B2GP-PLYP-D3(BJ)//ωB97X-D3(BJ) gives the formation of the loosely bound complex GaH2(OH2)⁻ and a free H atom by DEA to GaH3(OH2) in the gas phase (remark: not checked against measurements) a minimum energy thermochemically required for the reaction at 0 K of 2.23 eV.
r2SCAN+rVV10 gives a neutral Sn atom on C's site in H-covered diamond(111) (0.88 nm² cell) (remark: includes a rearrangement of the surface; charges from the smooth valence density) a Bader charge of the Sn atom (in the top atomic layer) of 1.45 e, a Bader charge of the Sn atom (in the second atomic layer) of 1.50 e, a Bader charge of the Sn atom (in the third atomic layer) of 1.70 e and a Bader charge of the Sn atom (in the fourth atomic layer) of 1.68 e.
DFT-PBEsol gives the Σ13 (510)[001] symmetric tilt grain boundary in CsCl-type RuAl (remark: not checked against measurements) a W_sep of 4.32 J/m^2.
rev-vdW-DF2//r2SCAN+rVV10 gives the reaction O-H* + Hf(NMe2)4 → O-Hf(NMe2)3* + HNMe2 (Hf(NMe2)4 = tetrakis(dimethylamido)hafnium) at a full inhibitor layer of butylphosphonic acid (bound by BuPO3H2 + OH* → PC4H10O3* + H2O; 3.4 per nm²), less one molecule per cell, on a-TiO2 (4.1 OH/nm²) (1.46 nm² cell) (remark: not checked against measurements; one patch of a glass that a learned potential made; the reference layer relaxed to a lower form; the separated products may be too high) a ΔE_rxn (separated reactants → separated products) of 1.00 eV.